Relaxed structures from a DFT study of CH2C(CH)NH adsorbed on Al/Cu-terminated θ-CuAl2(101)

They can include metastable forms and reference structures, such as a clean host or a free molecule. Learned potentials proposed many of the starting structures, and made any amorphous part.

A slab (Al48C3Cu24H4N), relaxed in rev-vdW-DF2 with the first 30 atoms held:
80
Lattice="12.0884 0 0 -3.0221 11.6434 0 0 0 22.5" pbc="T T F"
Al 3.979 2.763 6
Al 10.023 2.763 6
Al 0.957 6.644 6
Al 7.001 6.644 6
Al -2.065 10.525 6
Al 3.979 10.525 6
Cu 0 1.254 6.348
Cu 6.044 1.254 6.348
Cu 3.022 5.135 6.348
Cu 9.066 5.135 6.348
Cu 0 9.016 6.348
Cu 6.044 9.016 6.348
Al 0.957 3.626 6.696
Al 7.001 3.626 6.696
Al 3.979 7.507 6.696
Al 10.023 7.507 6.696
Al 0.957 11.388 6.696
Al 7.001 11.388 6.696
Al 2.065 1.235 7.896
Al 8.11 1.235 7.896
Al -0.957 5.116 7.896
Al 5.088 5.116 7.896
Al 2.065 8.997 7.896
Al 8.11 8.997 7.896
Cu 3.022 3.607 8.244
Cu 9.066 3.607 8.244
Cu 0 7.488 8.244
Cu 6.044 7.488 8.244
Cu 3.022 11.369 8.244
Cu 9.066 11.369 8.244
Al 5.076 2.067 8.585
Al 11.102 2.082 8.574
Al 8.046 5.948 8.603
Al 2.063 5.978 8.584
Al 5.048 9.841 8.587
Al -0.962 9.857 8.604
Al 0.957 3.539 9.734
Al 7.013 3.557 9.744
Al 10 7.436 9.741
Al 7.006 11.338 9.715
Al 4.027 7.473 9.795
Al 1.005 11.33 9.795
Cu 3.016 1.997 10.147
Cu 9.049 2.043 10.124
Cu -0.056 5.915 10.129
Cu 9.049 9.795 10.122
Cu 6.003 5.959 10.234
Cu 3.019 9.823 10.226
Al 0.786 8.357 10.401
Al 0.991 0.48 10.497
Al 7.014 0.474 10.541
Al 4.088 4.242 10.467
Al 9.995 4.372 10.501
Al 6.921 8.338 10.55
Al 1.959 5.619 11.503
Al 11.109 1.989 11.622
Al 5.052 1.927 11.7
Al 8.044 5.878 11.662
Cu 2.719 7.941 11.787
Al -1.069 9.801 11.756
Al 5.021 9.91 11.816
Cu 9.156 0.486 12.007
Cu 6.093 4.239 12.008
Cu -0.05 4.271 12.025
Cu 9.051 8.193 12.024
Cu 3.058 0.405 12.072
Al 1.667 2.519 12.335
Al 7.734 2.498 12.348
Al -1.399 6.383 12.333
Al 7.836 10.413 12.277
Al 4.491 6.141 12.397
Al 1.664 10.243 12.482
N 4.744 9.203 13.536
C 2.355 8.77 13.653
C 3.699 8.369 13.862
H 5.631 8.846 13.908
H 1.612 8.107 14.119
C 4.097 6.983 14.267
H 3.288 6.402 14.732
H 4.995 6.96 14.905

A slab (Al48C3Cu24H4N), relaxed in rev-vdW-DF2 with the first 30 atoms held:
80
Lattice="12.0884 0 0 -3.0221 11.6434 0 0 0 22.5" pbc="T T F"
Al 3.979 2.763 6
Al 10.023 2.763 6
Al 0.957 6.644 6
Al 7.001 6.644 6
Al -2.065 10.525 6
Al 3.979 10.525 6
Cu 0 1.254 6.348
Cu 6.044 1.254 6.348
Cu 3.022 5.135 6.348
Cu 9.066 5.135 6.348
Cu 0 9.016 6.348
Cu 6.044 9.016 6.348
Al 0.957 3.626 6.696
Al 7.001 3.626 6.696
Al 3.979 7.507 6.696
Al 10.023 7.507 6.696
Al 0.957 11.388 6.696
Al 7.001 11.388 6.696
Al 2.065 1.235 7.896
Al 8.11 1.235 7.896
Al -0.957 5.116 7.896
Al 5.088 5.116 7.896
Al 2.065 8.997 7.896
Al 8.11 8.997 7.896
Cu 3.022 3.607 8.244
Cu 9.066 3.607 8.244
Cu 0 7.488 8.244
Cu 6.044 7.488 8.244
Cu 3.022 11.369 8.244
Cu 9.066 11.369 8.244
Al 5.106 2.094 8.625
Al 11.091 2.071 8.569
Al 2.011 5.95 8.583
Al 8.091 5.966 8.597
Al 5.056 9.837 8.569
Al -0.967 9.856 8.575
Al 0.97 3.538 9.731
Al 3.954 7.456 9.719
Al 7.025 11.297 9.701
Al 7.022 3.62 9.82
Al 10.053 7.459 9.751
Al 0.971 11.326 9.761
Cu 3.026 2.04 10.147
Cu 5.981 5.928 10.148
Cu 3.002 9.796 10.142
Cu 9.066 9.794 10.12
Cu 9.03 2.038 10.166
Cu -0.04 5.919 10.184
Al 7.016 0.444 10.514
Al 1.009 0.46 10.482
Al 3.992 4.358 10.539
Al 9.969 4.401 10.511
Al 0.94 8.262 10.508
Al 7.021 8.252 10.489
Al 11.116 1.932 11.54
Al 7.989 5.951 11.603
Al 5.041 9.689 11.646
Al 5.042 1.995 11.69
Al 1.976 5.872 11.651
Al -1.002 9.762 11.674
Cu 9.118 0.316 11.926
Cu 3.048 0.425 12.04
Cu 0.015 4.258 11.968
Cu 2.989 8.197 12.032
Cu 9.166 8.172 11.981
Cu 6.013 4.325 12.182
Al 1.651 2.485 12.338
Al 7.691 2.464 12.298
Al 4.584 6.413 12.287
Al 7.75 10.228 12.327
Al 1.666 10.291 12.344
Al 10.491 6.142 12.627
C 7.36 5.197 13.405
N 8.704 3.243 13.672
H 9.617 2.87 13.941
C 8.539 4.56 13.919
H 7.092 6.114 13.95
C 9.66 5.347 14.438
H 10.403 4.779 15.013
H 9.352 6.261 14.963

A slab (Al48C3Cu24H4N), relaxed in rev-vdW-DF2 with the first 30 atoms held:
80
Lattice="12.0884 0 0 -3.0221 11.6434 0 0 0 22.5" pbc="T T F"
Al 3.979 2.763 6
Al 10.023 2.763 6
Al 0.957 6.644 6
Al 7.001 6.644 6
Al -2.065 10.525 6
Al 3.979 10.525 6
Cu 0 1.254 6.348
Cu 6.044 1.254 6.348
Cu 3.022 5.135 6.348
Cu 9.066 5.135 6.348
Cu 0 9.016 6.348
Cu 6.044 9.016 6.348
Al 0.957 3.626 6.696
Al 7.001 3.626 6.696
Al 3.979 7.507 6.696
Al 10.023 7.507 6.696
Al 0.957 11.388 6.696
Al 7.001 11.388 6.696
Al 2.065 1.235 7.896
Al 8.11 1.235 7.896
Al -0.957 5.116 7.896
Al 5.088 5.116 7.896
Al 2.065 8.997 7.896
Al 8.11 8.997 7.896
Cu 3.022 3.607 8.244
Cu 9.066 3.607 8.244
Cu 0 7.488 8.244
Cu 6.044 7.488 8.244
Cu 3.022 11.369 8.244
Cu 9.066 11.369 8.244
Al 5.048 2.063 8.61
Al 11.159 2.075 8.607
Al 2.075 5.983 8.601
Al 8.058 5.96 8.589
Al -0.994 9.832 8.581
Al 5.074 9.862 8.592
Al 7.017 3.555 9.693
Al 10.01 7.446 9.741
Al 0.931 11.335 9.717
Al 0.997 3.579 9.786
Al 4.003 7.506 9.763
Al 7.013 11.325 9.755
Cu 9.084 2.014 10.075
Cu -0.033 5.948 10.122
Cu 9.023 9.78 10.137
Cu 3.002 9.853 10.133
Cu 3.054 2.066 10.247
Cu 5.994 5.933 10.251
Al 3.974 4.413 10.444
Al 10.1 4.386 10.429
Al 0.887 0.507 10.508
Al 0.942 8.328 10.474
Al 6.957 8.27 10.536
Al 6.924 0.629 10.619
Al 8.102 5.855 11.612
Al 1.986 5.95 11.565
Al -1.064 9.711 11.68
Al 5.023 9.823 11.673
Al 11.164 2.049 11.768
Cu 2.853 0.348 11.998
Cu 9.121 0.501 12.026
Cu 6.17 4.182 11.958
Cu 0.035 4.336 12.006
Cu 9.049 8.158 12.035
Cu 3.019 8.254 12.004
Al 4.928 1.685 12.085
Al 8.368 3.012 12.248
Al -1.303 6.449 12.346
Al 7.702 10.301 12.33
Al 1.66 10.368 12.319
Al 1.932 2.761 12.43
Al 4.548 6.368 12.411
C 5.177 3.106 13.411
N 2.855 3.735 13.8
C 4.164 4.032 13.886
H 6.018 3.054 14.119
H 2.264 4.489 14.173
C 4.549 5.388 14.292
H 5.575 5.46 14.678
H 3.831 5.912 14.939

A slab (Al48C3Cu24H4N), relaxed in rev-vdW-DF2 with the first 30 atoms held:
80
Lattice="12.0884 0 0 -3.0221 11.6434 0 0 0 22.5" pbc="T T F"
Al 3.979 2.763 6
Al 10.023 2.763 6
Al 0.957 6.644 6
Al 7.001 6.644 6
Al -2.065 10.525 6
Al 3.979 10.525 6
Cu 0 1.254 6.348
Cu 6.044 1.254 6.348
Cu 3.022 5.135 6.348
Cu 9.066 5.135 6.348
Cu 0 9.016 6.348
Cu 6.044 9.016 6.348
Al 0.957 3.626 6.696
Al 7.001 3.626 6.696
Al 3.979 7.507 6.696
Al 10.023 7.507 6.696
Al 0.957 11.388 6.696
Al 7.001 11.388 6.696
Al 2.065 1.235 7.896
Al 8.11 1.235 7.896
Al -0.957 5.116 7.896
Al 5.088 5.116 7.896
Al 2.065 8.997 7.896
Al 8.11 8.997 7.896
Cu 3.022 3.607 8.244
Cu 9.066 3.607 8.244
Cu 0 7.488 8.244
Cu 6.044 7.488 8.244
Cu 3.022 11.369 8.244
Cu 9.066 11.369 8.244
Al 11.097 2.099 8.549
Al 5.097 2.088 8.609
Al 2.037 5.961 8.569
Al 8.095 5.962 8.587
Al -1.011 9.836 8.601
Al 5.009 9.801 8.557
Al 6.992 11.271 9.584
Al 0.967 3.572 9.724
Al 3.964 7.429 9.741
Al 7.021 3.61 9.77
Al 10.027 7.447 9.753
Al 0.973 11.296 9.756
Cu 3.024 2.026 10.137
Cu -0.023 5.912 10.122
Cu 9.007 2.093 10.185
Cu 6.03 5.941 10.156
Cu 3.042 9.794 10.211
Cu 8.986 9.8 10.197
Al 7.074 0.438 10.466
Al 0.984 0.461 10.508
Al 4.025 4.358 10.489
Al 10 4.412 10.502
Al 0.917 8.239 10.475
Al 6.899 8.284 10.601
Al 11.211 2.128 11.434
Al 2.01 5.81 11.629
Al 5.045 1.965 11.651
Al 8.047 5.854 11.676
Al -1.071 9.733 11.676
Cu 9.436 0.417 11.755
Cu 3.042 0.41 12.024
Cu 0.04 4.33 12.028
Cu 6.066 4.29 12.038
Cu 2.907 8.076 12.011
Cu 9.111 8.095 12.01
Al 4.857 9.585 12.046
Al 1.71 2.546 12.32
Al -1.337 6.374 12.348
Al 4.681 6.404 12.341
Al 1.541 10.168 12.322
Al 7.617 2.399 12.428
Al 7.711 9.959 12.526
N 4.718 10.719 13.584
C 7.01 11.461 13.601
H 3.76 10.987 13.837
C 8.649 0.063 13.853
H 10.729 0.552 14.023
C 8.142 1.413 14.22
H 8.907 2.036 14.706
H 7.229 1.386 14.836

A slab (Al48C3Cu24H4N), relaxed in rev-vdW-DF2 with the first 30 atoms held:
80
Lattice="12.0884 0 0 -3.0221 11.6434 0 0 0 22.5" pbc="T T F"
Al 3.979 2.763 6
Al 10.023 2.763 6
Al 0.957 6.644 6
Al 7.001 6.644 6
Al -2.065 10.525 6
Al 3.979 10.525 6
Cu 0 1.254 6.348
Cu 6.044 1.254 6.348
Cu 3.022 5.135 6.348
Cu 9.066 5.135 6.348
Cu 0 9.016 6.348
Cu 6.044 9.016 6.348
Al 0.957 3.626 6.696
Al 7.001 3.626 6.696
Al 3.979 7.507 6.696
Al 10.023 7.507 6.696
Al 0.957 11.388 6.696
Al 7.001 11.388 6.696
Al 2.065 1.235 7.896
Al 8.11 1.235 7.896
Al -0.957 5.116 7.896
Al 5.088 5.116 7.896
Al 2.065 8.997 7.896
Al 8.11 8.997 7.896
Cu 3.022 3.607 8.244
Cu 9.066 3.607 8.244
Cu 0 7.488 8.244
Cu 6.044 7.488 8.244
Cu 3.022 11.369 8.244
Cu 9.066 11.369 8.244
Al 5.085 2.086 8.62
Al 11.091 2.093 8.571
Al 2.062 5.972 8.627
Al 8.111 5.966 8.598
Al 5.061 9.846 8.597
Al -0.962 9.852 8.587
Al 0.948 3.589 9.736
Al 7.04 3.587 9.74
Al 4.016 7.465 9.791
Al 10.013 7.462 9.802
Al 0.968 11.33 9.758
Al 7.037 11.378 9.778
Cu 6.047 5.91 10.118
Cu 9.071 9.79 10.11
Cu 9.039 2.004 10.203
Cu 3.005 2.053 10.157
Cu -0.045 5.93 10.175
Cu 2.998 9.812 10.17
Al 0.979 0.539 10.443
Al 7.019 8.275 10.411
Al 7.019 0.493 10.455
Al 9.988 4.349 10.541
Al 3.996 4.42 10.521
Al 0.976 8.233 10.511
Cu 5.324 10.035 11.157
Al 11.049 1.938 11.627
Al 5.043 2.009 11.672
Al 2.056 5.874 11.689
Al 8.033 5.871 11.714
Al -0.964 9.71 11.694
Cu 3.022 0.428 12.046
Cu -0.02 4.285 12.035
Cu 6.075 4.321 12.008
Cu 3.036 8.167 12.008
Cu 8.952 8.26 12.2
Al 7.691 2.474 12.285
Al 1.679 2.566 12.306
Al -1.403 6.421 12.339
Al 1.707 10.316 12.327
Al 5.054 6.732 12.353
Al 8.609 10.715 12.354
N 10.609 0.534 13.146
Al 6.612 8.821 13.052
C 5.692 10.626 13.225
C 9.236 0.253 13.467
H 4.649 10.539 13.572
H 11.057 1.015 13.94
C 8.451 1.403 13.92
H 7.556 1.116 14.49
H 9.04 2.148 14.482
